Simulation summary

formula & space group & system & theory & remark & γ_surf [J/m^2] \\
\hline
PtHg & P4/mmm & (110) surface, 12.6 Å film & HSE06 & doubtful: it includes the strain energy of another functional's geometry & 0.97 \\
HfCo2P2 & P-3m1 & (11-20) surface, 12.7 Å film & HSE06 & doubtful: it includes the strain energy of another functional's geometry & 2.05 \\
(112̄0)-oriented MgCdZn₂Te₄ surface & R3m & 4.4 Å slab & LDA & doubtful: it includes the strain energy of another functional's geometry & 0.39 \\
(110)-oriented TaCu₂Zn₃ surface & P4/mmm & 4.0 Å slab & HSEsol+SOC & doubtful: it includes the strain energy of another functional's geometry & 1.72 \\
Rh4PtAl5 & P4/mmm & (110) surface, 6.2 Å film & PET-OMat-S (machine-learned potential) & - & 1.59 \\
(100)-oriented Pb₅S₃SeTe surface & Imm2 & 6.4 Å slab & HSE06 & doubtful: it includes the strain energy of another functional's geometry & 0.55 \\
(101̄0)-oriented Ti₅Si surface & R32 & 8.6 Å slab & r2SCAN & - & 2.17 \\
(001)-oriented Ta₆Mo surface & I4/mmm & 11.5 Å slab & SevenNet-l3i5 (machine-learned potential) & - & 2.35 \\
potassium ditungstate (K₂W₂O₇) & P2₁/c & (010) face, 13.7 Å slab & HSE06 & - & 0.18 \\
(100)-oriented MgCdS₂ surface & P4̄m2 & 14.2 Å slab & MACE-MPA-0 (machine-learned potential) & - & 0.44 \\
(112̄0)-oriented Ba₂NiGe surface & R3m & 8.5 Å slab & HSE06 & doubtful: it includes the strain energy of another functional's geometry & 0.51 \\
MgAu7Al2 & I4/mmm & (110) surface, 6.4 Å film & HSE06 & doubtful: it includes the strain energy of another functional's geometry & 0.93 \\
(010)-oriented Li₅NBr₂ surface & Immm & 9.0 Å slab & MACE-MPA-0 (machine-learned potential) & - & 0.33 \\
(110)-oriented CuPtSb surface & F4̄3m & 8.6 Å slab & PBEsol & - & 0.99 \\
(100)-oriented Ca₆ZnAl surface & I4/mmm & 7.9 Å slab & r2SCAN+rVV10 & doubtful: it includes the strain energy of another functional's geometry & 0.67 \\
(101̄0)-oriented CaZnSn surface & P6₃mc & 12.0 Å slab & r2SCAN & - & 1.25 \\
(110)-oriented TaNbW₂ surface & P4/mmm & 9.1 Å slab & r2SCAN & - & 2.95 \\
Ti2AlO5 & Cmcm & (001) surface, 9.7 Å film & BLYP+U & doubtful: it includes the strain energy of another functional's geometry & 1.29 \\
(112̄0)-oriented CaYTeSe surface & R3m & 4.2 Å slab & r2SCAN+rVV10 & doubtful: it includes the strain energy of another functional's geometry & 0.85 \\
Fr2NbBr6 & Fm-3m & (110) surface, 7.6 Å film & PBEsol & - & 0.09 \\
(101̄0)-oriented Ru₂Ir₂CuAl₃ surface & R3̄m & 4.9 Å slab & r2SCAN & - & 2.72 \\
(0001)-oriented Ta₂W₃Mo₂ surface & R3̄m & 12.9 Å slab & r2SCAN & - & 4.15 \\
(010)-oriented Lu₂S₂Te surface & Immm & 10.4 Å slab & SG4 & doubtful: it includes the strain energy of another functional's geometry & 0.42 \\
(110)-oriented ScVAu₄ surface & P4/mmm & 9.7 Å slab & PET-OMat-S (machine-learned potential) & - & 1.00 \\